DFT results

Al vacancy near the pseudomorphic Al₀.₅Ga₀.₅N/GaN(0001) interface, 1.0 Å into the Al0.5Ga0.5N from interface 2, the N face, (000-1), of GaN against Al0.5Ga0.5N, at a site bonded to 4 N; TASK (remark: one site in one model; the same calculation in HSE06 missed its lab check); transition level above valence band of GaN (0/-1) 0.77 eV; transition level above valence band of GaN (-1/-2) 1.23 eV; transition level above valence band of GaN (-2/-3) 1.59 eV
Al₂O₃/GaN(0001) with F_N near the interface, 0.4 Å into the GaN from interface 1, the Ga face, (0001), of GaN against Al2O3; HSE06 (remark: one site in one model; a metastable level; includes a wider rearrangement of the stack; this method missed its lab check); transition level above valence band of GaN (+1/0) 1.80 eV; transition level above valence band of GaN (-1/-2) 3.00 eV
O-vacancy defect near the interface between SiO₂ and GaN(11̄00), 5.4 Å into the amorphous SiO2 from interface 1, at a site bonded to 2 Si; TASK (remark: one site in one model; the same calculation in HSE06 missed its lab check); transition level above valence band of GaN (+2/0) 0.55 eV
V_GaH_2 complex near the Al₂SiO₅/GaN(0001) interface, 3.5 Å into the GaN from interface 1, the Ga face, (0001), of GaN against Al2SiO5; TASK (remark: one site in one model; one charge is only metastable; includes a wider rearrangement of the stack; an unsure charge correction; the same calculation in HSE06 missed its lab check); transition level above valence band of GaN (+5/+4) -0.17 eV